CuCoAgTi in Pmmm, using the TiRhCoCu cell parameters by PBEsol -> mean nearest-neighbour (NN) spacing 2.560 Å, ⟨d_NN⟩ (Ag site, 12-fold coordination) 2.598 Å
AuPd₂Sr₄ in R3̄m by r2SCAN -> average DOS within approximately ±0.2 eV of the Fermi level 0.533 states/eV per atom
GaAl3P2As2 in Cmm2 by r2SCAN -> calculated band gap 1.60 eV
CdCN₂ in P6₃/mmc by LAK (remark: doubtful) -> direction-averaged hole mass m_h (harmonic mean) 1.258 m0
NiAgPd2In2 in P3m1, +1% biaxial strain in the (11-20) plane by r2SCAN -> (112̄0) out-of-plane strain -0.936 %
InCaSbSe in R3m by HSE06 -> calculated band gap 1.24 eV
Sc2Nb2Fe2SiGe3 in Cm, -0.75% biaxial strain in the (100) plane by HSE06 -> calculated band gap 0.00 eV
TiCrH₅ in Immm by r2SCAN+rVV10 -> magnetic moment per atom 0.42 μB per atom
cubic perovskite NbSrO₃ in Pm3̄m, under 15 GPa pressure by HSE06 -> calculated band gap 0.00 eV
Ge6SiO8 in F-43m by PBEsol -> E_form -1.52 eV per atom
NaCsO₈BrCl in R3m by MACE-MPA-0+D3(BJ) (machine-learned potential) -> G_Hill 5.82 GPa, modulus of elasticity (Hill average) 15.03 GPa, elastic constant C11 17.98 GPa, elastic constant C12 6.76 GPa, elastic constant C13 9.71 GPa, elastic constant C33 21.06 GPa
InFe₂Ti in P4/mmm, uudd state by LDA -> calculated band gap 0.00 eV